reaction Ni(EtCp)2* → Ni(cyclo[C(CHCH3)CHCHCHCH])(EtCp)* + H* on Al/Ni-terminated NiAl(110) precovered with 21.9 Ni per nm², 1.64 nm² of surface per periodic cell; harmonic transition-state theory on rev-vdW-DF2 (remark: this method missed its lab check on clean surfaces' barriers; the program warned about an electronic state; may be too fast, as any rise to the separated fragments isn't counted); log10 of the forward rate constant in s⁻¹ at 200 °C: 7.6; log10 of the forward rate constant in s⁻¹ at 300 °C: 8.5; log10 of the forward rate constant in s⁻¹ at 400 °C: 9.1; log10 of the reactive sticking coefficient at 300 °C: 0.0